DFT results

Crystal, Symmetry, Case, Functional, Remark, Result
monoclinic ZrIn2F6, C2/m, -1% uniaxial strain along [100], r2SCAN, doubtful: the cell may not be fully relaxed, static dielectric constant 22.5
tetragonal Al2AuPt2Ru, P-4m2, -, HSE06, -, formation energy -0.27 eV per atom
monoclinic SnHfGe2O8, P2/m, -, PBEsol, -, transverse speed of sound in a polycrystal 3.893 km/s; elastic Debye temperature 583.1 K
tetragonal Al4Ti2Y, I4/mmm, -, r2SCAN, -, resistivity from phonons at 300 K (in the basal plane) 43.76 μΩ cm; resistivity from phonons at 300 K (along c) 28.04 μΩ cm; electron-phonon coupling constant λ 0.400; electrons' mean free path at 300 K 4.294 nm
tetragonal strontium hafnium oxide, I4/mcm, +0.75% biaxial strain in the (110) plane, PET-OMat-S (machine-learned potential), -, "energy relative to the unstrained cell 1.762 meV/atom; mean in-plane stress, positive in tension 2.673 GPa"
orthorhombic GaMoNbTi, Cmm2, -, HSE06, -, calculated band gap 0.00 eV
monoclinic HgCd2SeTeS, C2, -, HISS, -, mean electron effective mass 0.11 electron masses
Ag2HfCl2Br4, C2/m, -, SevenNet-l3i5 (machine-learned potential), without LO-TO splitting, highest zone-center phonon frequency 282 cm⁻¹